DFT results

Formula  Space group  System  Theory  Remark  Result
monoclinic Sb3O4Cl  P2/c, #13  neutral vacancy on the antimony sublattice (V_Sb) (3-fold site), 32-atom cell  HLE17  -  total magnetic moment per cell 1 μ_B; maximum atom-resolved spin moment 0.246 μ_B
WMoRh2Co4  Amm2  neutral Co-on-W antisite, 32-atom cell, from the pure elements  r²SCAN+rVV10  doubtful: it includes the strain energy of another functional's geometry  energy of formation 0.77 eV
tetragonal Ba2Sr2CuAgSb2  P-4m2, #115  -  vdW-DF2  -  ΔE_mix vs. F-43m BaSrAgSb and F-43m BaSrCuSb 0.653 meV per atom
tetragonal ordered In0.2Ga0.8Sb  I-4, #82  lead dopant on a gallium site (Pb_Ga), 1 in 12  r²SCAN+rVV10  doubtful: it includes the strain energy of another functional's geometry  substitution energy 1.33 eV
HfVZrCrN4  Pmm2  -  LDA  -  magnetic moment 0.38 μB/atom
NbW3Co3NiGe4  Pm  -  HSE06  -  calculated bandgap 0.00 eV
orthorhombic CaPtZn3  Cmcm, #63  (110) surface, 20.5 Å film  r2SCAN  -  average distance from each atom to its closest neighbor 2.605 angstrom; separation of the film's two opposite outermost atomic planes 18.57 angstrom; shortest interatomic distance 2.446 angstrom
monoclinic Ti3TaNb  C2/m, #12  (110) surface, 6.4 Å film  r2SCAN  -  E_surf 2.23 J/m²
orthorhombic CaAg2GeF8  Cmmm, #65  -  PBEsol  -  electron effective mass 0.57 m_e
LaY5C3Se3  Cm  -  vdW-DF3-opt1  -  electronic DOS in a window of about ±0.4 eV centered on the Fermi energy 0.213 states/eV per atom; ΔE_mix vs. R-3m Y2CSe and R-3m La2CSe 18.20 meV per atom
LaCN2F  -  film with its surfaces parallel to the (110) planes, about 13 Å thick (on the ordered crystal's own axes), with H for the outermost F  PBEsol  -  geometric thickness (center to center of the outermost atoms) 11.73 angstrom; substituent–host NN distance in the slab 2.330 angstrom
SrMg6La5  C2/m  -  HSE06  -  electronic DOS in a window of about ±0.4 eV centered on the Fermi energy 0.863 states/eV per atom